Computed values

| Formula | Space group | Method | Theoretical band gap [eV] |
|---|---|---|---|
| K2GeBr6 | I4/m | HSEsol | 2.12 |